{"compound": "Fe2CoPt5Ni2", "space_group": "P2/m", "system": "neutral Co vacancy, 40-atom cell, from the pure elements", "method": "DFT-PBEsol", "formation energy [eV]": 1.14}
{"compound": "SrCa2Zn2Si2 (11-20)", "space_group": "R-3m", "system": "t_film = 4.2 Å", "method": "HSE12s", "remark": "doubtful: it includes the strain energy of another functional's geometry", "surface energy [J m⁻²]": 0.85}
{"compound": "CaNi4Si6 (001)", "space_group": "I-42m", "system": "t_film = 8.4 Å", "method": "DFT-r2SCAN", "remark": "doubtful", "DOS within ~0.2 eV of EF [states/eV per atom]": 0.399}
{"compound": "MgCd4S3Se2", "space_group": "R3m", "method": "r2SCAN+D3(BJ)", "hole effective mass (harmonic mean over directions) [m_e]": 0.399}